First-principles data

Task: estimate the ωB97M-V//ωB97X-D3(BJ) result for the gas-phase dissociation Mo(NtBu)2Br⁻ → Mo(NtBu)Br + NtBu⁻ (remark: not checked against measurements).
Answer: dissociation energy at 0 K 5.81 eV

Q: What does HSE06-D3//r2SCAN+rVV10 give for Al(NMe2)3 adsorbed on α-cristobalite SiO2(101) with 4.9 single silanols per nm² (coverage 0.61 per nm², intact) (remark: the same calculation in r2SCAN+rVV10 missed its lab check; counts from the monomer, though the vapour can be largely dimers; at best metastable, as a reacted form is lower in r2SCAN+rVV10)?
A: The ΔE_ads (negative means binding) is -1.59 eV.

Task: estimate the PBEsol (partly with r2SCAN force constants) + T-matrix and Boltzmann transport result for the point defect Au_Al in wurtzite AlN in P6_3mc, hexagonal (orientation-averaged, defect charge +1, spin moment 3 μ_B, neglecting scattering by free electrons and holes) (remark: the same calculation in r2SCAN missed its lab check on dopants that give free carriers; the defect's scattering is probably a little low; leaves out scattering by the defect's spin or reorientation; from a small supercell, whose images affect the defect strongly).
Answer: phononic thermal conductivity at 300 K with 1 × 10¹⁷ defects per cubic centimeter 309 W/m·K, k_L (300 K, defect conc. 1e18 cm⁻³) 293 W/m·K, κ_L at 300 K with 1 × 10¹⁹ defects/cm³ 236 W/m·K, phonon thermal conductivity at 300 K and a defect density of 1 × 10²⁰ cm⁻³ 107 W/m·K and phonon heat conductivity for 1 × 10²¹ defects per cubic centimeter at 300 K 24.2 W/m·K

Task: estimate the PBE0-D3(BJ) result for the gas-phase reaction SH2 → S + H2 (remark: not checked against measurements).
Answer: molar enthalpy of reaction, Δ_rH_m, at 298 K 307.2 kJ/mol and ΔrS(298 K, 1 bar) 92 J/(mol K)

Task: estimate the r2SCAN+rVV10 result for ZrO2:Mg (3.12 cat%) in the monoclinic P21/c phase with compensating V_O on 1.56% of sites (on a (111) polar-phase template at +2% epitaxial strain, in its own energetically favored orientation, one Zr31MgO63 quasirandom configuration) (remark: not checked against measurements).
Answer: mean static dielectric constant at fixed strain 20.9, out-of-plane static permittivity at fixed strain, long axis about 55° and twofold axis about 55° from the film normal, with the normal inside the obtuse monoclinic angle 21.2, ⟨ε_∞⟩ 4.95, ε_min^S (static, smallest principal value) 18.3, intermediate principal static dielectric constant at constant strain 21.8 and largest principal static dielectric constant at fixed strain 22.5

Q: What does PBEsol ΔSCF on r2SCAN+rVV10 geometries give for a Cl atom (in Cl5Si2; bonded to Si; Cl-Si 2.17 Å) of reacted Si2Cl6 (split into Cl5Si2 (on Hf and O) and Cl (on Hf)) on hydroxylated monoclinic HfO2(-111), with 2.3 terminal OH and 2.3 bridging OH per nm² (coverage 0.76 per nm²) (remark: not checked against measurements; other products may be lower)?
A: The ΔE_B(Cl 2p3/2) relative to Si-bonded Cl in Si2Cl6 gas is -3.05 eV.

Q: What does rev-vdW-DF2 give for the reaction Ru(CH2CHCHCH)(PhEt)* → Ru(PhEt)* + CH2CHCHCH* on Ru(0001) (PhEt: ethylbenzene) (remark: this method missed its lab check)?
A: The energy barrier for the surface reaction from the adsorbed initial state is 0.17 eV.

Q: What does rev-vdW-DF2 give for AlH2(hfac) adsorbed on Al-terminated θ-CuAl2(001) (hfac: hexafluoroacetylacetonate)?
A: The ΔZPE_ads is -0.02 eV, the Bader net charge Q_ads is -1.94 e, the adsorption-induced work function change at a coverage of one adsorbate per 1.83 nm² is 0.21 eV and the highest harmonic wavenumber of the adsorbate is 3102 cm^-1.